DFT results

Crystal & Space group & System & Functional & Remark & Share of the ballistic conductance (on the adsorbed N) [%] & Share of the ballistic conductance (layer 1 from the top, Al) [%] & Share of the ballistic conductance (layer 2 from the top, Cu) [%] & Share of the ballistic conductance (layer 3 from the top, Al) [%] & Share of the ballistic conductance (layer 4 from the top, Al) [%] & Share of the ballistic conductance (layer 5 from the top, Cu) [%] \\
\hline
CuAl2 & I4/mcm & free-standing 0.75 nm thick (101) film, 12 atomic layers, both faces Al-terminated and cut 0.34 Å above the next Cu layer, with 4.3 N atoms/nm² adsorbed in an ordered layer on the top face, 300 K, current along [1-1-1], by projection on atomic spheres & r²SCAN & partly reconstructed from the ideal cut & 6.2 & 2.8 & 10.1 & 3.6 & 4.6 & 14.5 \\